First-principles data

formula; space group; system; functional; theoretical E_gap [eV]
Tc₉Ta₃Ti₄; Pm3̄m, cubic; without spin polarization; r2SCAN; 0.0
CsLa12Zn6Ge5AsO13; P21/m; -; HSE06; 0.4